bare Ru(0001), band of the O-H stretch of OH bonded to three Ru (one mode per cell) at the reacting site after the step H2O → OH* + H* (H2O dissociates at a bond to H), 1.0 nm² cell by DFT (PBEsol) (remark: such values missed their lab check in r2SCAN+rVV10; the product may have lower forms) -> harmonic wavenumber 3649 cm-1
La-substituted wurtzite Al₀.₆₇Sc₀.₃₃N (12.5% cation-site substitution), stress-free, one quasi-random Al26Sc16La6N48 cell by DFT (PBEsol) -> static permittivity perpendicular to c (at fixed strain) 12.72, static permittivity along c (at fixed strain) 16.94
aqueous-phase complex formation equilibrium [Ga(H₂O)₆]³⁺ + H₂NSO₃⁻ ⇄ [Ga(H₂NSO₃)(H₂O)₅]²⁺ + H₂O, ligand, in any protonation state: sulfamate by ωB97M-V/SMD//B3LYP-D4 with 12 explicit outer waters (remark: this method missed its lab check; the method's mean absolute error on like measurements is 1.8 log units) -> log10 of the binding constant at 25 °C -1.4, standard Gibbs energy of reaction at 25 °C 8.2 kJ/mol
aminated (001) surface of monoclinic HfO₂ with 3.8 bridging NH₂ and 3.8 bridging OH groups per nm², Cl atom (bonded to Hf of the surface; accepting an H bond from N, accepting an H bond from O) of reacted SiMe3Cl (split into C3H9Si (on N) and Cl (on Hf)), coverage 0.95 per nm² by r²SCAN on r²SCAN+rVV10 geometries (remark: the surface is metastable, as it has a lower form; other products may be lower) -> Bader charge of Cl (ground state) -0.74 e, Bader charge of Cl (with the core hole, counting its charge) 0.03 e, adsorbate's gain of Bader electrons with the core hole (which overstates the charge transfer) 0.20
wurtzite-type AlN doped with magnesium on 4.17% of the cation sites and oxygen on 4.17% of the anion sites, stress-free, one quasi-random Al46Mg2N46O2 cell by r²SCAN+rVV10 (remark: this method missed its lab check) -> optical permittivity perpendicular to c 4.14, optical permittivity along c 4.33
monoclinic ZrO₂, chlorine-fluorine pair (Cl_O–F_O), charge +2, on the O site with 3 Zr at 2.05 to 2.16 Å by DFT (r2SCAN) (remark: such values missed their lab check) -> initial-state O 1s binding-energy shift from the perfect crystal (one atom 3.9 Å from the defect's centre) 0.30 eV, initial-state O 1s binding-energy shift from the perfect crystal (one atom 4.0 Å from the defect's centre) 0.63 eV, initial-state O 1s binding-energy shift from the perfect crystal (one atom 4.2 Å from the defect's centre) 0.35 eV, initial-state O 1s binding-energy shift from the perfect crystal (one atom 5.3 Å from the defect's centre) 0.52 eV
gaseous Mo(CO)5(OH2)⁻, in loosely held pieces, anion of: aquapentacarbonylmolybdenum by ωB97M-V//ωB97X-D3(BJ) -> ground-state spin multiplicity 2
In-Ga-Zn oxide (amorphous, 2:1:2 metal atomic ratio), O atom (bonded to 1 Ga and 3 Zn; 3.35 Å from the defect) at an O vacancy (charge 0; the missing O was bonded to 1 In and 3 Zn; nearest metals Zn at 1.5 Å, Zn at 1.6 Å, In at 2.0 Å, Zn at 3.1 Å and Ga at 3.6 Å) by DFT (r2SCAN) (remark: such values missed their lab check; a learned potential made the glass) -> quadrupole coupling C_Q of ¹⁷O -3.28 MHz, field-gradient asymmetry η 0.44
gas-phase DEA pathway of Ir(OH)₃ with Ir(OH)₂⁻ as the ionic fragment and OH as the neutral fragment by CCSD(T)//ωB97X-D3(BJ) (remark: not checked against measurements) -> thermochemical threshold energy at 0 K 1.25 eV
gas-phase reaction Ru(acac)2 → Ru(acac) + acac, acac: acetylacetonato by PBE0-D3(BJ) (remark: not checked against measurements; a ground state's spin is unsure) -> bond dissociation enthalpy at 298 K 439.9 kJ/mol, reaction entropy at 298 K and 1 bar 215 J/(mol K)
hydroxylated α-Al₂O₃(0001) with 15.3 bridging OH/nm², reaction O-AlMe(OiPr)* + O3 → O-Al(OiPr)(OOOMe)* (oxidant's insertion; following O-H* + AlMe2(OiPr) → O-AlMe(OiPr)* + CH4; the grafted Al is bonded to one O and one OH of the surface), 1.37 nm² cell by HSE06-D3(BJ)//r²SCAN+rVV10 (remark: not checked against measurements; a barrierless path may exist; a higher saddle may lie on the way; a lower path may exist; one determinant describes ozone poorly; the saddle covers only a later part of the step; the saddle may be that of another motion) -> activation barrier (from the start of the path) 0.16 eV, transition-state energy (relative to the separated reactants) -1.12 eV, reverse barrier 2.39 eV
LuPtAs (P6₃/mmc, no. 194), r2SCAN structure by LAK + Boltzmann transport with a constant mean free path (remark: the same calculation in r2SCAN missed its lab check; so anisotropic that a polycrystal's value can lie far from the mean) -> ordinary weak-field Hall coefficient at 295 K (negative if electron-like) (field along a) -5.87 ×10⁻¹⁰ m³/C, ordinary weak-field Hall coefficient at 295 K (negative if electron-like) (field along c) 26.1 ×10⁻¹⁰ m³/C, ordinary weak-field Hall coefficient at 295 K (negative if electron-like) (averaged over directions) 4.78 ×10⁻¹⁰ m³/C